First-principles data

According to DFT-PBEsol, a two-dimensional structure of ZnI2 has a direction-averaged hole mass mh (harmonic mean) of 0.426 m0.
At the DFT-PBEsol level, K2SnF6 (space group Fm-3m, #225) (remark: doubtful) shows a direction-averaged hole mass mh (harmonic mean) of 4.075 m0.
At the r²SCAN+rVV10 level, ZrSnPt2Se8 (space group C2/m) shows a direction-averaged hole mass mh (harmonic mean) of 0.482 m0 and a total-energy difference E − E(ordered P2/m) of -17.00 meV/atom.
At the LDA+U level, Y2ScInO6 (space group R-3) (remark: doubtful) shows a direction-averaged hole mass mh (harmonic mean) of 1.496 m0.
According to rev-vdW-DF2, Zn4S2SeTe (space group P3m1, #156) (-1% [0001] uniaxial strain) (remark: doubtful: the gap is so narrow that the bands may be inverted) has a direction-averaged hole mass mh (harmonic mean) of 0.245 m0.
According to DFT-HSE06, Na2AgTlF6 (space group R3, #146) (biaxially strained by -2% in the (11-20) plane) (remark: doubtful) has a direction-averaged hole mass mh (harmonic mean) of 8.343 m0.
At the DFT-PBEsol level, CuGaTi2O6 (space group R3, #146) (-3.6% biaxial strain in (10-10), no Poisson relaxation) (remark: doubtful) shows a direction-averaged hole mass mh (harmonic mean) of 3.569 m0.
At the r²SCAN+rVV10 level, La4SnPbO10 (space group P2/m, #10) shows a direction-averaged hole mass mh (harmonic mean) of 1.836 m0.
At the DFT-PBEsol level, Mg2CdZnTe4 (space group Cm) shows a direction-averaged hole mass mh (harmonic mean) of 0.260 m0.
At the TM level, Rb2SrCaAsP (space group Pm, #6) shows a direction-averaged hole mass mh (harmonic mean) of 1.077 m0.
According to BEEF-vdW, C6Al2Cl10N2S4 (space group P-1, #2) (P = 2 GPa) has a direction-averaged hole mass mh (harmonic mean) of 3.373 m0.
At the DFT-r2SCAN level, Cd5OTe4 (space group I-4m2, #119) (P = 1 GPa) shows a direction-averaged hole mass mh (harmonic mean) of 0.715 m0.